Computed values

crystal; symmetry; method; result
hexagonal Sn3AgLa5; P6_3/mcm; r2SCAN; local magnetic moment on Sn -0.06 μB
tetragonal MnTl2Br5; P4/mmm; r2SCAN+U+rVV10; local magnetic moment on Mn 4.08 μB
tetragonal Ga2ZnBa5; I4/mcm; r2SCAN; local magnetic moment on Zn -0.34 μB
ZrTaCo4; F-43m; r2SCAN; "local magnetic moment on Zr -0.16 μB; local magnetic moment on Ta -0.09 μB; local magnetic moment on Co 1.44 μB"
FeRuRhGa; F-43m; r2SCAN; "local magnetic moment on Fe 3.31 μB; local magnetic moment on Ru 0.55 μB; local magnetic moment on Rh 0.46 μB"
orthorhombic NiCo2Ti6; Fmmm; r2SCAN; "local magnetic moment on Co 1.27 μB; local magnetic moment on Ni 0.37 μB"
hexagonal GaNiTi; P-62m; r2SCAN; local magnetic moment on Ti 0.20 μB
tetragonal Zn2Ni9V; P4/mmm; r2SCAN; local magnetic moment on V -0.22 μB